Calculated properties

We ran r2SCAN+rVV10 on rev-vdW-DF2 geometries on an ordered monolayer of the sulfonic acid C10H5F17O3S (R-SO3H → RSO3* + H*, R = 1H,1H,2H,2H-perfluorodecyl, H* on a surface anion) on pristine (110) surface of rutile GeO2 (coverage 3.74 molecules nm⁻², 2 per surface cell) (remark: this kind of calculation missed its lab check; sensitive to the slab's thickness; such changes were mostly too negative) and found that its work function change upon coating (vacuum level shift, no band bending) is -0.20 eV.